According to DFT (r2SCAN), MgCdZn2S4 [I-42m] has a field gradient Vzz (Zn) of 1.14 ×10²¹ V/m², a field gradient's asymmetry (Zn) of 0.00, a quadrupole coupling size (Zn) of 3.35 MHz, a highest NQR line (Zn) of 1.01 MHz, a field gradient Vzz (S) of -4.25 ×10²¹ V/m² and a field gradient's asymmetry (S) of 0.33.

At the r²SCAN+rVV10 level, Sr2(CN2)I2 [#12] shows a field gradient Vzz (Sr) of 3.90 ×10²¹ V/m², a field gradient's asymmetry (Sr) of 0.62, a quadrupole coupling size (Sr) of 28.7 MHz, a highest NQR line (Sr) of 4.63 MHz, a field gradient Vzz (C) of -4.21 ×10²¹ V/m² and a field gradient's asymmetry (C) of 0.06.

At the DFT (r2SCAN) level, Gd3GaN [Pm-3m] shows a field gradient Vzz (Gd) of -34.2 ×10²¹ V/m², a field gradient's asymmetry (Gd) of 0.00, a quadrupole coupling size (Gd) of 1050 MHz, a highest NQR line (Gd) of 525 MHz, a field gradient Vzz (Ga) of 0.00 ×10²¹ V/m² and a field gradient Vzz (N) of 0.00 ×10²¹ V/m².

According to r²SCAN+rVV10, C2H9AsN4O4S [P-1] has a field gradient Vzz (As) of -7.56 ×10²¹ V/m², a field gradient's asymmetry (As) of 0.93, a quadrupole coupling size (As) of 56.8 MHz, a highest NQR line (As) of 32.3 MHz, a field gradient Vzz (S) of 21.4 ×10²¹ V/m² and a field gradient's asymmetry (S) of 0.57.